First-principles data

With r2SCAN meta-GGA, we obtain for HfZn2Ge (P4/mmm, no. 123) a N(E) within ~0.2 eV of E_F of 0.326 states/eV per atom, a mean Fermi speed of 7.768 10⁵ m/s, an unscreened plasma energy averaged over polarisation directions of 6.624 eV, a basal-plane Drude plasma energy ħω_p of 6.831 eV, a Drude plasma energy ħω_p along the c axis of 6.190 eV and a ρ × λ (directional average) of 10.83 10⁻¹⁶ Ω m². With DFT (PBEsol), we obtain for monoclinic barium bismuth oxide (C2/m, no. 12) (+1% biaxial strain in the (001) plane) a N(E) within ~0.2 eV of E_F of 0.057 states/eV per atom, an energy relative to the unstrained structure of 1.714 meV per atom and a mean in-plane stress (negative in compression) of 1.665 GPa.